First-principles data

HgSb<sub>2</sub>S<sub>2</sub>Cl<sub>2</sub> (#12)
functional: HSE06
remark: doubtful: it relaxed to a cell whose proportions differ from the given one's by over 8%
computed band gap: 1.89 eV

Mg<sub>2</sub>C<sub>3</sub> (#58), point defect Ni<sub>C</sub> (2-fold site), 1-in-24 replacement
functional: DD-RSH-CAM
computed energy gap between occupied and unoccupied states: 1.635 eV

AuAgIn (I4mm), neutral In vacancy, 27-atom cell, from the pure elements
functional: r2SCAN
defect formation enthalpy ΔH<sub>f</sub>: 0.64 eV

Y4GaAsS2 (P2/m), substitutional P on the S site (site 2 of 2), 1 of 8 replaced
functional: LDA
remark: doubtful: it includes the strain energy of another functional's geometry
substitutional energy: 1.20 eV

Fr<sub>2</sub>TeS<sub>2</sub> (#36)
functional: TASK
hole eff. mass (directional harmonic avg.): 6.158 m0

AlAsO<sub>4</sub> (#65), (100) surface, slab thickness = 15.0 Å
functional: r²SCAN+rVV10
work function φ: 7.91 eV

BaSr<sub>3</sub>Si<sub>8</sub> (#164)
functional: PBEsol
average DOS within approximately ±0.4 eV of the Fermi level: 0.266 states/eV per atom
Hill shear modulus: 38.27 GPa
Young's modulus (Voigt–Reuss–Hill average): 94.33 GPa
C<sub>11</sub>: 132.8 GPa
C<sub>12</sub>: 44.77 GPa
C<sub>13</sub>: 32.89 GPa

TiNb2Cu (P4mm)
functional: HSE06
average DOS within approximately ±0.4 eV of the Fermi level: 0.738 states/eV per atom

beta-Mn-type Mo<sub>3</sub>Al<sub>2</sub>C, (001) surface, slab thickness = 3.4 Å
functional: r²SCAN+SOC
work function φ: 4.17 eV

VSnPtSe<sub>6</sub> (#8), 2D form, 2L
functional: rVV10
cleaving energy: 0.52 J/m2

MgPbSe<sub>2</sub> (#12), (100) surface, slab thickness = 10.1 Å
functional: PBEsol
surface energy γ: 0.71 J/m2

TaNi3 (P63/mmc), neutral Ni vacancy, 24-atom cell, Ni-rich
functional: MACE-MPA-0 (machine-learned potential)
defect formation enthalpy ΔH<sub>f</sub>: 1.92 eV